strontium lutetium oxide Sr4Lu6O13 (P21/m), compare: mixture / DFT (LDA) / DFT-LDA bandgap E_g 3.14 eV